| crystal | system | method | remark | ¹¹⁵In quadrupolar coupling constant C_Q [MHz] |
|---|---|---|---|---|
| amorphous InGaZnO4 | In atom (bonded to 5 O; 2.92 Å from the defect) at interstitial H (charge +1; as a hydroxyl; nearest metals Zn at 2.4 Å, Ga at 2.5 Å, In at 2.8 Å, In at 2.9 Å and Zn at 2.9 Å) | HSE06 on r2SCAN geometries | such values missed their lab check, which had only other elements; a learned potential made the glass; includes a lasting rearrangement of the glass | 316 |